compound, space group, functional, cell volume per atom [Å3/atom]
Fe4Ni3Pt2, No. 139, r2SCAN, 12
Pd2Te7, No. 148, r2SCAN+rVV10, 26
Ba31TmO31N, C2/m, r2SCAN0, 21
Ti5Si2N8, P-3m1, r2SCAN, 10
LiCdAl3P4, No. 215, r2SCAN, 20
ScInS3, No. 156, r2SCAN+rVV10, 23
HfNiGe, F-43m, r2SCANh, 16
BaIn2Al2, No. 139, r2SCAN+rVV10, 26
K9Sb3H5Br, No. 1, r2SCAN+rVV10, 29
Y3O2, No. 194, PBEsol, 21
CuGeAsS, No. 160, HSE06, 20
Hg2ZnSe3, Cc, r2SCAN+rVV10, 27